{"compound": "amorphous Al2O3 on amorphous InGaZn4O7", "system": "O atom (bonded to 3 Al at 1.77 to 1.94 Å; 4.7 Å from the defect's centre; 3.6 Å into the amorphous Al2O3 from the interface) at an O vacancy with added 2 H (charge +4; 0.1 Å into the amorphous InGaZn4O7 from the interface) in a stack", "method": "r²SCAN ΔSCF on HSE06 geometries", "remark": "atoms' shifts narrowly missed their lab check; one small model of the interface; includes a wider rearrangement of the stack; the passivant doesn't stay bonded at the defect", "O 1s BE shift (reference: mean peak position inside the amorphous Al₂O₃, defect absent) [eV]": 0.84}
{"compound": "hydroxyl-covered monoclinic HfO₂(1̄11) with OH densities of 2.3 nm⁻² (terminal) and 2.3 nm⁻² (bridging)", "system": "O atom (bonded to C and Hf; one of 2 alike) of intact adsorbed Hf(OiPr)4, areal coverage of 0.57 per square nanometer", "method": "PBEsol ΔSCF on r²SCAN+rVV10 geometries", "remark": "not checked against measurements", "core-level O 1s binding-energy shift (relative to O bonded to C and Hf in gaseous Hf(OiPr)4) [eV]": -0.70}
{"compound": "monoclinic ZrO2", "space_group": "P21/c", "system": "Ge on Zr's site next to Ge on Zr's site, charge 0, atom: O with 1 Ge at 1.88 Å and 2 Zr at 2.20 to 2.22 Å, 1.9 Å from the defect", "method": "r²SCAN ΔSCF", "remark": "such values missed their lab check", "O 1s XPS chemical shift vs. the equivalent site in the defect-free crystal [eV]": -0.08, "O 1s binding energy minus its site-averaged value in the defect-free lattice [eV]": 0.14, "initial-state O 1s binding-energy shift with respect to the corresponding site in the pristine crystal [eV]": 0.00, "core-hole screening component of the oxygen 1s XPS chemical shift vs. the same crystallographic site in the defect-free crystal [eV]": -0.08}
{"compound": "hexagonal La2O3", "space_group": "P-3m1", "system": "Hf on La's site next to interstitial O, charge +1, on the O site with 6 La at 2.73 Å, atom: O with 1 O at 1.47 Å, 1 Hf at 2.24 Å and 3 La at 2.50 to 3.11 Å, part of the defect", "method": "r²SCAN ΔSCF", "remark": "such values missed their lab check", "O 1s binding energy minus its site-averaged value in the defect-free lattice [eV]": 3.00, "initial-state contribution to the O 1s core-level shift relative to the average over O sites in the perfect crystal [eV]": 2.59, "core-hole screening component of the O 1s XPS chemical shift with respect to the mean over oxygen sites in the defect-free crystal [eV]": 0.41}
{"compound": "low-cristobalite SiO₂ (101) facet terminated by single silanols at 4.9/nm²", "system": "O atom (in C8H23OSb2Si2; bonded to C and Sb; accepting an H bond from O) of the adsorbed product of the step O-Sb(OEt)2* + Sb(SiMe3)3 → O-Sb(OEt)(Sb(SiMe3)2)* + SiMe3(OEt) (earlier: Sb(OEt)3 binds at O-H and loses OEt as EtOH), areal coverage of 0.61 per square nanometer", "method": "HSE06 ΔSCF on r²SCAN+rVV10 geometries", "remark": "not checked against measurements; the product may have lower forms; less sure, as electrons probably drifted into a level that the hole pulls down", "core-level O 1s binding-energy shift (relative to O bonded to C and Sb in gaseous Sb(OEt)3) [eV]": 0.11}
{"compound": "amorphous Ga-Zn-O with Ga:Zn = 1:2", "system": "O atom (neighbours Ga at 1.82 Å (which has 4 O), Ga at 1.89 Å (4 O), Zn at 2.00 Å (4 O)), defect-free quenched configuration #5", "method": "LAK ΔSCF on r²SCAN geometries", "remark": "not checked against measurements; a learned potential made the glass", "EB(O 1s) − ⟨EB(O 1s, defect-free film)⟩ [eV]": 0.29}
{"compound": "In-Ga-Zn oxide (amorphous, 2:3:1 metal atomic ratio)", "system": "O atom (neighbours Ga at 1.87 Å (which has 4 O), Ga at 1.93 Å (4 O), Ga at 1.94 Å (5 O); 2.69 Å from the defect) at an O vacancy (charge +2; the missing O was bonded to 1 In, 2 Ga and 1 Zn; nearest metals Zn at 2.2 Å, Ga at 2.3 Å, Ga at 2.3 Å, In at 2.5 Å and Ga at 3.3 Å)", "method": "r²SCAN ΔSCF", "remark": "not checked against measurements; a learned potential made the glass; includes a lasting rearrangement of the glass; without the cell's charged background, about 0.2 eV higher per unit of positive charge", "EB(O 1s) − ⟨EB(O 1s, defect-free film)⟩ [eV]": 0.88}
{"compound": "In-Ga-Zn oxide (amorphous, 2:1:3 metal atomic ratio)", "system": "O atom (of a hydroxyl; neighbours Zn at 2.01 Å (which has 5 O), Zn at 2.01 Å (4 O), Zn at 2.02 Å (4 O); H at 0.971 Å; 0.97 Å from the defect) at interstitial H (charge +1; as a hydroxyl; nearest metals Zn at 2.2 Å, Zn at 2.4 Å, Zn at 2.4 Å, Zn at 2.5 Å and Zn at 3.2 Å)", "method": "LAK ΔSCF on r²SCAN geometries", "remark": "a learned potential made the glass; includes a lasting rearrangement of the glass; without the cell's charged background, about 0.2 eV higher per unit of positive charge", "EB(O 1s) − ⟨EB(O 1s, defect-free film)⟩ [eV]": 1.54}
{"compound": "amorphous Ga₂O₃", "system": "O atom (of a hydroxyl; neighbours Ga at 1.90 Å (which has 5 O), Ga at 2.04 Å (6 O); H at 1.000 Å; 1.0 Å from the defect) at interstitial H (charge -1; as a hydroxyl; nearest metals Ga at 2.4 Å, Ga at 2.4 Å, Ga at 2.6 Å, Ga at 2.6 Å and Ga at 2.6 Å)", "method": "r²SCAN ΔSCF", "remark": "a learned potential made the glass; metals trap two of the electrons; includes a lasting rearrangement of the glass; without the cell's charged background, about 0.2 eV higher per unit of positive charge", "EB(O 1s) − ⟨EB(O 1s, defect-free film)⟩ [eV]": 0.26}
{"compound": "amorphous In-Ga-Zn oxide (In:Ga:Zn = 5:1:6)", "system": "O atom (neighbours Zn at 1.94 Å (which has 4 O), Zn at 2.00 Å (4 O), In at 2.11 Å (4 O), In at 2.11 Å (6 O); 2.87 Å from the defect) at an O vacancy holding two H (charge 0; as two H on metals; the missing O was bonded to 1 In and 2 Zn; nearest metals Zn at 1.9 Å, In at 2.1 Å, Zn at 2.1 Å, Zn at 2.8 Å and Zn at 3.0 Å)", "method": "HSE06 ΔSCF on r²SCAN geometries", "remark": "not checked against measurements; a learned potential made the glass; includes a lasting rearrangement of the glass", "EB(O 1s) − ⟨EB(O 1s, defect-free film)⟩ [eV]": -0.23}
{"compound": "polar-oriented GaN with SiO₂ overlayers", "system": "O atom (bonded to 1 Si at 1.65 Å and 2 Ga at 1.98 to 2.00 Å; 3.0 Å from the defect's centre; 0.6 Å into the amorphous SiO2 from the interface at the Ga face (0001) of GaN) at an N vacancy with added O (charge +1; 1.3 Å into the GaN from the interface at the Ga face (0001) of GaN) in a stack", "method": "HSE06 ΔSCF", "remark": "atoms' shifts narrowly missed their lab check; one small model of the interface", "O 1s BE shift (reference: mean peak position inside the amorphous SiO₂, defect absent) [eV]": 0.10}
{"compound": "amorphous In-Zn-O with In:Zn = 1:1", "system": "hydroxyl's O at interstitial H (charge -1; with two electrons trapped on metals)", "method": "HSE06 ΔSCF on r²SCAN geometries", "remark": "a learned potential made the glass; without the cell's charged background, about 0.2 eV higher per unit of positive charge; most sites may ionize in a larger cell; some sites aren't minima in HSE06; most sites include a lasting rearrangement of the glass; most sites are probably less stable than at charge +1", "mean O 1s core-level binding-energy shift over 30 sites (relative to the O mean in the defect-free film) [eV]": 1.04, "minimum ΔEB(O 1s) over 30 sites, referenced to the mean for O in the defect-free film [eV]": 0.04, "O 1s binding energy minus its mean over O atoms in the defect-free film, highest of 30 sites [eV]": 1.79, "mean O 1s core-level binding-energy shift over the 4 sites bonded to 2 In (relative to the O mean in the defect-free film) [eV]": 0.95, "O 1s core-level shift (CLS) from the mean O 1s binding energy of the defect-free film, averaged over the 8 sites with 2 In and 1 Zn nearest neighbours [eV]": 1.08, "mean O 1s core-level binding-energy shift over the 7 sites bonded to 3 In (relative to the O mean in the defect-free film) [eV]": 1.34}
{"compound": "SiO₂-covered Si(110)", "system": "O atom (bonded to 2 Si at 1.62 to 1.66 Å with an angle of 155°; 2.9 Å from the defect's centre; 0.4 Å into the amorphous SiO2 from the interface) at a Si dangling bond (backed by two O and one Si) with added NH2 (charge 0; 1.7 Å into the amorphous SiO2 from the interface) in a stack", "method": "r²SCAN ΔSCF on HSE06 geometries", "remark": "atoms' shifts narrowly missed their lab check; one small model of the interface", "O 1s core-level shift relative to the same atom in the defect-free structure [eV]": 0.13}
{"compound": "a-Al₂O₃ on a-SiO₂", "system": "O atom (bonded to 3 Al at 1.78 to 1.94 Å; 3.5 Å from the defect's centre; 3.7 Å into the amorphous Al2O3 from the other interface) at an O vacancy (charge 0; 4.4 Å into the amorphous Al2O3 from the interface) in a stack", "method": "HSE06 ΔSCF", "remark": "atoms' shifts narrowly missed their lab check; one small model of the interface; includes a wider rearrangement of the stack; atoms move off their sites", "O 1s core-level shift relative to the same atom in the defect-free structure [eV]": 0.16}
{"compound": "amorphous Al2O3 on monolayer MoS2", "system": "O atom (bonded to 2 Al at 1.71 to 1.72 Å with an angle of 116°; 0.0 Å from the defect's centre; 1.1 Å into the amorphous Al2O3 from the interface) at an O dangling bond (backed by two Al) (charge -1; 1.1 Å into the amorphous Al2O3 from the interface) in a stack", "method": "r²SCAN ΔSCF on HSE06+D3(BJ) geometries", "remark": "atoms' shifts narrowly missed their lab check; one small model of the interface; includes a wider rearrangement of the stack; not converged with the cell's size", "O 1s BE shift (reference: mean peak position inside the amorphous Al₂O₃, defect absent) [eV]": -2.16}
{"compound": "amorphous In-Zn oxide (In:Zn = 1:5)", "system": "O atom (of a hydroxyl; neighbours Zn at 1.93 Å (which has 4 O), Zn at 1.97 Å (4 O); H at 0.982 Å; 0.98 Å from the defect) at interstitial H (charge +1; as a hydroxyl; nearest metals Zn at 2.4 Å, Zn at 2.6 Å, Zn at 2.6 Å, Zn at 2.8 Å and Zn at 2.9 Å)", "method": "LAK ΔSCF on r²SCAN geometries", "remark": "a learned potential made the glass; includes a lasting rearrangement of the glass; without the cell's charged background, about 0.2 eV higher per unit of positive charge", "EB(O 1s) − ⟨EB(O 1s, defect-free film)⟩ [eV]": 0.90}